Computed values

- ordered Zr0.5Ti0.5N [R-3m]: r²SCAN+rVV10 formation energy per atom -1.97 eV per atom